BLYP+D3(BJ)-ATM gives BeZn3Te4 in P-43m (-3% biaxial strain parallel to (001)) a static ε_r of 10. DFT-PBEsol predicts that NaIn2Cl3 in C2/m has a static ε_r of 25.